First-principles data

Q: What does r2SCAN give for Lu2O7Zr2 in C2/m, monoclinic?
A: The mean atomic volume is 15.8 A^3/atom.

Q: What does r2SCAN give for Ti4SnN3 in P63/mmc?
A: The incompressibility is 207 GPa.

Task: estimate the r2SCAN result for Al4InRh5 in P4/mmm, tetragonal.
Answer: incompressibility 201 GPa

Task: estimate the BEEF-vdW, on RPBE's structures result for C4NTi8(01-12) surface in R-3m, rhombohedral.
Answer: E_ads(H) from BEEF-vdW -1.06 eV

Q: What does r2SCAN give for the (11-1) surface of Fe8Co2Ga in C2/m?
A: The surface energy γ is 2.53 J m⁻².

Q: What does HSE06 give for BaNd2NiO5 in Immm, orthorhombic?
A: The bulk modulus calculated with the HSE06 hybrid functional is 132 GPa, the elastic shear modulus μ at the HSE06 level is 63 GPa and the HSE06 Young's modulus is 164 GPa.

Q: What does HSE06 give for Au2Se4SnSr in I222, orthorhombic?
A: The calculated band gap is 1.90 eV.

Task: estimate the r2SCAN+rVV10 result for Ag2BaGeS4 in I-42m, tetragonal.
Answer: proportion of the equilibrium crystal habit covered by {001} faces 24.1 %

Q: What does HSEsol give for Cu8MgO16Sr7 in C2/m, monoclinic?
A: The mean atomic volume is 12.4 A^3/atom.

Task: estimate the r2SCAN+rVV10 result for barium ditelluride(100) surface in I4/mcm, tetragonal.
Answer: surface energy γ 0.55 J m⁻²

Task: estimate the r2SCAN+U result for AlBa2Cr2F11 in P32, trigonal.
Answer: incompressibility 58 GPa

Q: What does r2SCAN+rVV10 give for MoPd7Se16 in R-3, rhombohedral?
A: The shear modulus G is 28 GPa and the Young modulus is 78 GPa.

Q: What does r2SCAN give for Ru5Sc4Ta(110) surface in P4/mmm, tetragonal?
A: The surface energy γ is 2.27 J m⁻².

Q: What does r2SCAN+rVV10 give for AsSSc(101) surface in P4/nmm, tetragonal?
A: The workfunction is 5.20 eV.

Task: estimate the DD-r2SCANH with spin-orbit coupling result for Ge2O6Zr in P-31m, trigonal.
Answer: Eg^dir − Eg (DD-r2SCANH) 0.18 eV

Q: What does r2SCAN give for Al2Ba3P4(111) surface in Pnma, orthorhombic?
A: The surface energy γ is 0.66 J m⁻².

Task: estimate the r2SCAN result for the V_O^{×} defect in BiMoO4 in Pnna, orthorhombic (oxygen chemical potential at its upper limit).
Answer: E_f 3.82 eV

Q: What does HSE06 give for the V_O^{×} defect in thortveitite (scandium disilicate) (oxygen chemical potential at its upper limit)?
A: The E_f is 5.42 eV.

Q: What does r2SCAN, harmonic give for As2Ga2Sr in P2/m, monoclinic?
A: The lowest zone-centre optical mode frequency calculated with r2SCAN (negative if imaginary) is 47 cm⁻¹, the highest zone-centre mode frequency from r²SCAN, neglecting LO–TO splitting is 283 cm⁻¹, the lowest cell-doubling phonon frequency (r2SCAN, negative if imaginary) is 28 cm⁻¹, the frequency of the leading phonon instability in r²SCAN (negative, 0 if no mode is unstable) is 0 cm⁻¹, the highest r2SCAN phonon frequency is 284 cm⁻¹ and the average phonon frequency (r2SCAN) is 149 cm⁻¹.

Task: estimate the G0W0 from r2SCAN (with r2SCAN's spin-orbit coupling added) result for zinc phosphorus trisulfide in R-3, rhombohedral.
Answer: calculated direct QP gap (G₀W₀+SOC) 3.93 eV and calculated difference between the direct and fundamental band gaps (G0W0+SOC) 0.39 eV

Task: estimate the r2SCAN+rVV10 result for Se4Sn3Sr in R-3m, rhombohedral.
Answer: ΔHf -0.90 eV/atom

Q: What does r2SCAN give for Al3Pd4Si in R3, rhombohedral?
A: The theoretical density is 7.81 g/cm^3, the ΔE vs. competing phases is 3 meV/atom, the energy of cohesion is 4.80 eV/atom and the total density of states (TDOS) at EF is 0.20 per eV per atom.

Q: What does r2SCAN give for N8Te6 in R-3 (no spin)?
A: The ΔHf is 1.00 eV/atom.

Task: estimate the r2SCAN+rVV10 result for BiNi2S in Fmm2, orthorhombic.
Answer: magnetization M 0.00 μ_B/atom